| compound | case | functional | remark | CQ(¹¹B) [MHz] |
|---|---|---|---|---|
| cubic boron nitride | Be incorporated on the B sublattice adjacent to the N vacancy, charge +1, spin 1/2, about C3v symmetry, nucleus: B with 4 N at 1.55 to 1.57 Å, 2.57 Å from the atom with the most spin, mean of 3 alike, the higher in isotropic coupling's size of 2 such | r2SCAN on HSE06 geometries | the sign means little, as η is near 1 | 0.27 |